DFT results

MACE-MPA-0 (machine-learned potential) run on MnNiB2P2 (space group #6), (010) plane strained biaxially by +2.4% finished: total energy per atom referenced to zero strain = 9.511 meV atom⁻¹, mean in-plane normal stress in the tension-positive convention = 5.715 GPa
PBEsol run on Nb2TiVO8 (space group #8) finished: shortest V nearest-neighbour distance = 1.852 Å, longest V–neighbour distance in the first coordination sphere = 2.187 Å